First-principles data

revPBE gives cubic barium difluoride (space group Fm-3m) a bulk modulus B0 of 47 GPa. Experiment gives it a bulk modulus of 58.1 GPa (adiabatic).